{"formula": "monoclinic TiV4Cr(010) surface", "sg": "#12", "case": "t_film = 6.2 Å", "xc": "r²SCAN", "vacuum work function [eV]": 4.75}
{"formula": "orthorhombic TaPt(100) surface", "sg": "#51", "case": "t_film = 16.1 Å", "xc": "HSE", "vacuum work function [eV]": 4.92}
{"formula": "TaPt2", "sg": "I4/mmm", "case": "(001) surface, 16.8 Å film", "xc": "HSE", "vacuum work function [eV]": 5.51}
{"formula": "Ni5Ge", "sg": "Cmmm", "case": "(010) surface, 5.2 Å film", "xc": "PBEsol+SOC", "vacuum work function [eV]": 5.05}
{"formula": "Ga5Al7", "sg": "C2/m", "case": "(100) surface, 19.7 Å film", "xc": "HSE03", "vacuum work function [eV]": 4.21}
{"formula": "tetragonal Ti4Pd4Zn(001) surface", "sg": "#139", "case": "t_film = 3.8 Å", "xc": "r2SCAN+SOC", "vacuum work function [eV]": 3.92}
{"formula": "trigonal TiNb3C2As2(11-20) surface", "sg": "#156", "case": "t_film = 8.2 Å", "xc": "HSE", "vacuum work function [eV]": 4.10}
{"formula": "hexagonal CoNi2InSb(11-20) surface", "sg": "#187", "case": "t_film = 4.1 Å", "xc": "GGA-PBEsol", "vacuum work function [eV]": 4.44}
{"formula": "tetragonal Sc2Zn(100) surface", "sg": "#139", "case": "t_film = 6.5 Å", "xc": "HISS", "vacuum work function [eV]": 3.34}
{"formula": "La6In2Sb", "case": "(10-10) film, about 8 Å thick (on the ordered crystal's own axes), with Ga for the outermost In", "xc": "r²SCAN", "vacuum work function [eV]": 2.87}
{"formula": "Ru3RhCo3", "sg": "R3m", "case": "(11-20) surface, 5.2 Å film", "xc": "vdW-DF2", "vacuum work function [eV]": 4.51}
{"formula": "Hf2MnRh", "case": "(110) thin film, slab thickness of about 9 Å", "xc": "r²SCAN", "remark": "doubtful", "vacuum work function [eV]": 4.16}